First-principles data

orthorhombic W3GeSi5 (Fmm2), neutral Ge antisite on the W site (next to 3 Ge and 7 Si), simulation box of 27 atoms by PBE → density of states within about 0.4 eV of the Fermi level 0.237 states/eV per atom
rhombohedral ruthenium aluminide (RuAl) (R-3m), biaxially strained by -1.5% in the (111) plane by PBE → density of states within about 0.4 eV of the Fermi level 0.712 states/eV per atom